Computed values

crystal  case  theory  remark  H_rel (298 K, separated reactants as zero) [kJ mol⁻¹]
entrance-channel complex of the gas-phase MoO(CH3O)2Cl2 + CH3OH → MoO(CH3O)3Cl + HCl protolysis  singlet  PBE0-D3(BJ)//ωB97X-D3(BJ)  not checked against measurements  -41.0